{"compound": "the reaction SiH3N(CH3)2* → SiH2N(CH3)2* + H* on Si-terminated PtSi(011) (axes b < a < c) precovered with 3.8 PF3 per nm²", "system": "1.58 nm² cell", "method": "rev-vdW-DF2", "remark": "counts from the reactant's rearranged layer", "Si-H bond length in the transition state (breaking bond) [Å]": 1.71, "magnitude of the imaginary vibrational wavenumber at the saddle point, slab kept rigid [cm-1]": 135, "Bader charge on the adsorbate in the transition state (net) [e]": 0.19, "ZPE correction to the forward barrier [eV]": -0.05}